Within DFT (r2SCAN), Rh2O3 (R-3c) is found to have a density of 7.97 g/cm³, an energy above competing phases of 7 meV/atom and a cohesive energy of 4.77 eV/atom. In the lab, it shows a density of 8.2 g/cm³ (rhombohedral).